Simulation summary

Within PBEsol ΔSCF on r²SCAN geometries, Ga-site Sc in cubic gallium antimonide (charge 0, atom: Sb with 3 Ga at 2.64 to 2.65 Å and 1 Sc at 2.81 Å, 2.8 Å from the defect) (remark: such values missed their lab check, which had only other elements; one k-point can split like atoms by about 0.3 eV) is found to have a ΔE_B(Sb 3d) relative to the perfect crystal of -0.28 eV. The Sb–O complex (Sb_Ge–O_i) in germanium-I (at the measured lattice, charge +1, atom: Sb with 4 Ge at 2.58 to 2.63 Å and 1 O at 2.89 Å, part of the defect) was studied in HSE06 ΔSCF on r²SCAN geometries (remark: such values missed their lab check, which had only other elements; one k-point can split like atoms by about 0.3 eV), where its Sb 3d core-level binding energy shift relative to substitutional Sb on the Ge site in charge state +1 equals -0.14 eV.